Hf on Si's site next to Si on N's site in β-Si3N4 in P63/m (charge -2, spin 1/2, on the N site with 3 Si at a mean 1.74 Å, about C1 symmetry, nucleus: Si with 4 N at 1.70 to 1.75 Å, 5.11 Å from the atom with the most spin) was studied in r2SCAN on HSE06 geometries (remark: the isotropic part lacks core polarization), where its isotropic hyperfine constant a(²⁹Si) equals -7.21 MHz and its anisotropic HF interaction constant b for ²⁹Si (defined by A∥ = a + 2b) equals -1.12 MHz.
Within LAK on r2SCAN geometries, an O atom (bonded to 1 In and 2 Ga; 3.40 Å from the defect) at an O vacancy holding one H (charge -1; as H on metal; the missing O was bonded to 2 In and 1 Ga; nearest metals In at 1.9 Å, In at 1.9 Å, Ga at 1.9 Å, In at 3.3 Å and Ga at 3.5 Å) in amorphous InGaO_x (In/Ga = 1/2) (remark: such values missed their lab check; a learned potential made the glass; metals trap two of the electrons, and in HSE06 such forms are almost never as stable as charge +1) is found to have a ¹⁷O QCC (C_Q) of 5.46 MHz.
a short-circuited metal-insulator-metal stack (metal: Mo(110), insulator: wurtzite ZnO(0001)) (8 cation planes thick, bcc Mo strained to fit the film, single domain, planes counted from the interface that the polarization points away from) was studied in r2SCAN+rVV10 (remark: not checked against measurements; an interface reacted), where its Bader charge averaged over the cations in cation plane 7 equals 1.19 e and its Bader charge averaged over the cations in cation plane 8 equals 0.62 e.
F on O's site next to a vacancy of O in hexagonal La2O3 in P-3m1 (in its lowest form at each charge) was studied in HSE06 (remark: the spin is unsure; the supercell may bias an open shell's anisotropy; not checked against measurements), where its defect level E(-1/-2) − Ev, hydrostatic strain with ΔV/V₀ = -1.5% equals 4.948 eV, its defect level E(-1/-2) − Ev, hydrostatic strain with ΔV/V₀ = +1.5% equals 4.881 eV, its defect level E(-1/-2) − Ev, (001) biaxial strain of -2% equals 4.992 eV, its defect level E(-1/-2) − Ev, (001) biaxial strain of +2% equals 4.733 eV, its defect level E(-1/-2) − Ev in the most stable orientation, uniaxially stressed along [100] to -1% strain equals 4.903 eV and its defect level E(-1/-2) − Ev in the most stable orientation, uniaxially stressed along [100] to +1% strain equals 4.897 eV.
Within r2SCAN, a dangling O bond (one Si back-bond) in the near-interface region of SiO2 on Si(110) (5.7 Å into the amorphous SiO2 from interface 1, total charge 0, reaction: O-H → bare O + H on a nearby anion) (remark: one path at one site in one model; not checked against measurements) is found to have a forward energy barrier of 2.54 eV, a reverse barrier of 0.12 eV and a ΔE = E_final − E_initial of 2.41 eV.
Within r2SCAN on r2SCAN+rVV10 geometries, a C atom (in C5H5MgO3; bonded to H and 2 C; C-C 1.36 to 1.46 Å) of the adsorbed product of the step O-Mg(C5H5)* + O3 → O-Mg(C5H5O3)* (earlier: MgCp2 binds at O-H and loses Cp as CpH) on MgO with a hydroxylated (111) face carrying bridging OH at an areal density of 13.1 nm⁻² (adsorbed at a surface density of 1.09 × 10¹⁴ per cm²) (remark: the product may have lower forms) is found to have a Bader charge on C in the ground state of -0.08 e, a Q_Bader of C (final state, incl. core-hole charge) of -1.19 e and a Bader electrons gained by the adsorbate upon core-hole creation (overestimates the charge transfer) of 0.11.
An In–Al defect pair (In_Hf–Al_Hf) in monoclinic HfO2 (charge -1, spin 1/2, about C1 symmetry, nucleus: In with 6 O at 2.09 to 2.37 Å, part of the defect, 2.66 Å from the atom with the most spin) was studied in DD-PBE0 on HSE06 geometries (remark: this charge is never the stable one), where its CQ(¹¹⁵In) equals 288 MHz and its local spin population from Voronoi analysis equals 0.005 electrons.
Within PBEsol on HSE06 geometries, a W-on-Ga substitution (W_Ga) in InGaZnO4 in P2/m, monoclinic (Ga and Zn ordered in rows, charge +2, spin 1/2, about Cs symmetry, nucleus: W with 5 O at 1.84 to 2.11 Å, part of the defect and with the most spin) (remark: transition-metal guests' couplings missed their lab check; sensitive to the k-mesh; much of the isotropic part may be the PAW potential's error; the PAW potential made test molecules' isotropic parts too large; the orbital term is left out, and may be large; the isotropic part lacks core polarization) is found to have an isotropic component of the ¹⁸³W hyperfine interaction of -41.6 MHz.